| Crystal | System | Theory | Total energy per atom referenced to zero strain [meV/atom] | Uniaxial stress σ (positive in tension) [GPa] |
|---|---|---|---|---|
| inverse perovskite Ti₃AlN | +3% uniaxial deformation along [110] | RPBE | 3.083 | 2.724 |